Simulation summary

The hydrogen-fluorine pair (H$_{i}$–F$_{O}$) in Si$_2$N$_2$O (disilicon dinitride oxide) (Cmc2$_1$, no. 36) (charge -2, C1 symmetry, local vibrational mode: the only one, mainly a stretch of Si-H) was studied in r²SCAN (remark: the structure may be metastable in r2SCAN; the neighbours' giving way would lower it by roughly 2%), where its anharmonic fundamental wavenumber (along this mode alone) equals 1740 cm-1, its anharmonic first-overtone wavenumber equals 3432 cm-1, its anharmonic fundamental wavenumber (with D in place of H) equals 1259 cm-1, its anharmonic H/D wavenumber ratio equals 1.382 and its anharmonic change of the wavenumber (from the harmonic one) equals -2.9 %.

Within r²SCAN, O on S's site next to interstitial H in 2H-MoS2 (P63/mmc) (2H polytype, at the measured lattice, charge +1, C3v symmetry, local vibrational mode: the highest of 3, mainly a stretch of O-H) is found to have an anharmonic fundamental wavenumber (along this mode alone) of 3422 cm-1, an anharmonic first-overtone wavenumber of 6645 cm-1, an anharmonic fundamental wavenumber (with D in place of H) of 2531 cm-1, an anharmonic H/D wavenumber ratio of 1.352 and an anharmonic change of the wavenumber (from the harmonic one) of -5.2 %.

The hydrogen-fluorine pair (H$_{i}$–F$_{i}$) in GaN (gallium nitride) (charge 0, Cs symmetry, local vibrational mode: the highest of 8, mainly a stretch of N-H) was studied in r²SCAN, where its anharmonic fundamental wavenumber (along this mode alone) equals 3417 cm-1, its anharmonic first-overtone wavenumber equals 6698 cm-1, its anharmonic fundamental wavenumber (with D in place of H) equals 2516 cm-1, its anharmonic H/D wavenumber ratio equals 1.358 and its anharmonic change of the wavenumber (from the harmonic one) equals -3.9 %.

N on O's site next to interstitial H in HfSiO4 (I41/amd) (charge 0, C1 symmetry, local vibrational mode: the highest of 3, mainly a stretch of N-H) was studied in r²SCAN, where its anharmonic fundamental wavenumber (along this mode alone) equals 3212 cm-1, its anharmonic first-overtone wavenumber equals 6266 cm-1, its anharmonic fundamental wavenumber (with D in place of H) equals 2372 cm-1, its anharmonic H/D wavenumber ratio equals 1.354 and its anharmonic change of the wavenumber (from the harmonic one) equals -4.6 %.